DFT results

| Formula | Case | Functional | Remark | Result |
|---|---|---|---|---|
| wet chemical oxidation of the Si-Ge bond in SiGe (cluster model SiH₂(GeH₃)-GeH₃) by aqueous H₂O₂ | microsolvated by 3 additional H2O, c(etchant) = 1 mol/L, oxidation in multiple steps | ωB97M-V/C-PCM//B3LYP-D4 | this method missed its lab check | ΔG of the reactant complex vs. separated reactants (25 °C) 46.5 kJ mol⁻¹; ΔG_IM relative to the sum of the isolated reactants (adduct intermediate, T = 25 °C) 114.8 kJ mol⁻¹; Gibbs free energy of TS2 (Ge–O bond formation, Si–Ge and O–O bond cleavage, H transfer) relative to the separated reactants at 25 °C 137.3 kJ mol⁻¹; Gibbs free energy of the product complex relative to the separated reactants at 25 °C -378.0 kJ mol⁻¹ |
| wet-etch step in which aqueous OH⁻ breaks the Si-N bond of the SiCN cluster model Si(OH)₃-NHSi(CH₃)₃ | 3 additional explicit H₂O, etchant at 1 mol L⁻¹, associative reaction path | ωB97M-V/SMD//B3LYP-D4 | this method missed its lab check | ΔG of the reactant complex vs. separated reactants (25 °C) -4.5 kJ mol⁻¹; Gibbs free energy of the first transition state (Si-O bond formation) relative to the separated reactants at 25 °C 42.2 kJ mol⁻¹; free energy of intermediate 1 (adduct) at 25 °C with respect to the separated reactants 23.3 kJ mol⁻¹; Gibbs free energy of the second transition state (H transfer) relative to the separated reactants at 25 °C 51.9 kJ mol⁻¹; free energy of intermediate 2 (an adduct) with respect to the isolated reactants at 25 °C 30.1 kJ mol⁻¹; ΔG(isolated reactants → TS3) at 25 °C with Si-N bond breaking and H transfer in TS3 33.0 kJ mol⁻¹ |
| hydrolysis of SiF₃–OSiH₃ (a cluster mimicking SiO₂) at the Si–O bond promoted by NH₃(aq) | 3 additional explicit H₂O, etchant at 1 mol L⁻¹, associative reaction path | LC-ωPBE-D3(BJ)/SMD//B3LYP-D4 | this method missed its lab check | ΔG of the reactant complex vs. separated reactants (25 °C) 32.4 kJ mol⁻¹; free energy of intermediate 1 (adduct) at 25 °C with respect to the separated reactants 5.6 kJ mol⁻¹; free energy of intermediate 2 (an adduct) with respect to the isolated reactants at 25 °C -40.1 kJ mol⁻¹; ΔG(TS3, Si–O formation) vs. separated reactants at 25 °C -8.5 kJ mol⁻¹; Int3 adduct free energy vs. free reactants (25 °C) -16.3 kJ mol⁻¹; Gibbs free energy of the fourth transition state (3 H transfers) relative to the separated reactants at 25 °C 13.1 kJ mol⁻¹ |
| attack of HF(aq) that breaks the Si–N bond of Si(NH₂)₂F-NHSiH₃ (a cluster representing silicon nitride) | 6 additional explicit H₂O, etchant at 1 mol L⁻¹, associative reaction path | r²SCAN-D4/SMD//B3LYP-D4 | this method missed its lab check | ΔG of the reactant complex vs. separated reactants (25 °C) 8.1 kJ mol⁻¹; Gibbs free energy of the first transition state (Si-F bond formation) relative to the separated reactants at 25 °C 19.7 kJ mol⁻¹; free energy of intermediate 1 (adduct) at 25 °C with respect to the separated reactants -40.4 kJ mol⁻¹; G(TS2) − ΣG(isolated reactants) for the Si–O bond-forming step at 25 °C 6.3 kJ mol⁻¹; free energy of intermediate 2 (an adduct) with respect to the isolated reactants at 25 °C -12.1 kJ mol⁻¹; Int3 adduct free energy vs. free reactants (25 °C) -32.8 kJ mol⁻¹ |
| aqueous cleavage of the Si-Si bond of SiH3-SiH3 (a cluster model of silicon) by F⁻ with NH4⁺ | associative reaction path, 1 M etchant as a preformed complex, 3 added explicit waters | ωB97M-V/SMD//B3LYP-D4 | this method missed its lab check | ΔG of the reactant complex vs. separated reactants (25 °C) 30.2 kJ mol⁻¹; Gibbs free energy of the first transition state (Si-F bond formation) relative to the separated reactants at 25 °C 65.3 kJ mol⁻¹; free energy of intermediate 1 (adduct) at 25 °C with respect to the separated reactants 57.2 kJ mol⁻¹; ΔG of the second intermediate vs. separated reactants (bond broken, new group bound to the center, 25 °C) 84.6 kJ mol⁻¹; ΔG(INT3) vs. separated reactants (bond broken, new group on the center, 25 °C) 84.7 kJ mol⁻¹; Gibbs free energy of the fourth transition state (H transfer) relative to the separated reactants at 25 °C 87.9 kJ mol⁻¹ |
| cleavage of the Ga–Sb bond by HBr in water for the Ga(OH)₂(H₂O)-SbH₂ cluster model of GaSb | 3 extra explicit H2O, [preassociated etchant] = 1 M, direct route, no adduct | ωB97M-V/C-PCM//B3LYP-D4 | this method missed its lab check; includes the metal's uptake of water; the metal may hold too few waters | ΔG of the reactant complex vs. separated reactants (25 °C) -40.2 kJ mol⁻¹; free energy of activation for step 1 (hydrogen transfer) relative to the separate reactants at 25 °C 64.9 kJ mol⁻¹; free energy of the intermediate with respect to the isolated reactants at 25 °C (bond unbroken, no new group on the metal center except water) 37.2 kJ mol⁻¹; Gibbs energy of the second transition state relative to the separated reactants (Ga-Br forms and Ga-Sb breaks, 25 °C) 40.3 kJ/mol; Gibbs free energy of the product complex relative to the separated reactants at 25 °C -12.3 kJ mol⁻¹ |
| reaction in which the OH⁻ anion in water splits the Si–N bond of Si(OH)-NH at one vertex of a Si₄(NH)₆ cage mimicking silicon nitride (all other vertices bearing H) | 3 additional explicit H₂O, etchant at 1 mol L⁻¹, associative reaction path | LC-ωPBE-D3(BJ)/SMD//B3LYP-D4 | this method missed its lab check | ΔG of the reactant complex vs. separated reactants (25 °C) -7.0 kJ mol⁻¹; first transition-state free energy with respect to infinitely separated reactants (silicon–oxygen bond formation and hydrogen transfer, 25 °C) 51.3 kJ mol⁻¹; ΔG_IM relative to the sum of the isolated reactants (adduct intermediate, T = 25 °C) 23.0 kJ mol⁻¹; ΔG‡ of TS2 (Si–N scission with 2 H transfers, 25 °C) measured from the separated reactants 33.3 kJ mol⁻¹; Gibbs free energy of the product complex relative to the separated reactants at 25 °C -96.5 kJ mol⁻¹ |
| splitting of SiF₃–CH₃ (a cluster mimicking low-k organosilica) at the Si–C bond by HF₂⁻ under aqueous conditions | 3 additional explicit H₂O, etchant at 1 mol L⁻¹, associative reaction path | r²SCAN-D4/SMD//B3LYP-D4 | this method missed its lab check | ΔG of the reactant complex vs. separated reactants (25 °C) 24.8 kJ mol⁻¹; Gibbs free energy of the first transition state (Si-F bond formation) relative to the separated reactants at 25 °C 31.0 kJ mol⁻¹; free energy of intermediate 1 (adduct) at 25 °C with respect to the separated reactants 4.9 kJ mol⁻¹; ΔG(separated reactants → TS2) for Si–F bond formation with transfer of H at 25 °C 26.5 kJ mol⁻¹; free energy of intermediate 2 (an adduct) with respect to the isolated reactants at 25 °C 25.2 kJ mol⁻¹; Gibbs energy of the third transition state relative to the separated reactants (Si-C breaks and 2 H transfers, 25 °C) 92.6 kJ/mol |